{"formula": "Sb_W in the outermost atomic layer of W(100)", "xc": "r2SCAN+rVV10 on rescaled rev-vdW-DF2 geometries", "remark": "the same calculation in rev-vdW-DF2 missed its lab check on pure metals", "E_form(Sb_W) with respect to SbH3(g) − 3/2 H2(g) and solid W [eV]": -3.48, "solute segregation energy (zero at the corresponding site 4.6 Å deep, negative where this site is more stable) [eV]": -4.63}